Computed values

* monoclinic ordered AlSb0.8P0.2 in P21: r2SCAN+rVV10 V/N 27.1 Å³ per atom
* monoclinic NaReSiO6 in C2/c: r2SCAN magnetic moment 0.00 μ_B/atom